First-principles data

| compound | symmetry | method | E_g (r2SCAN+SOC) [eV] |
|---|---|---|---|
| CsZn4(BO3)3 | P2/c | r²SCAN+SOC | 3.50 |
| α-mercurous molybdate | - | r²SCAN+SOC | 1.90 |